Mo(110), with half a layer of O in threefold hollows (2×1), surface Mo atom (bonded to 2 O and 10 Mo, and to N of the adsorbate; 1.0 Å below the adsorbate-free surface's top heavy atom) beside intact adsorbed SiMe2(NMe2)2, coverage 0.89 per nm² by r2SCAN ΔSCF on r2SCAN+rVV10 geometries (remark: its lab check passed, but had no case like this) → core-level Mo 3d5/2 binding energy (from the Fermi level, calibrated to one measured line) 228.37 eV, core-level Mo 3d5/2 binding-energy shift (relative to the substrate's own line) 0.47 eV, initial-state part of the Mo 3d5/2 shift (relative to the substrate's own line) 0.54 eV, final-state (screening) part of the Mo 3d5/2 shift (relative to the substrate's own line) -0.07 eV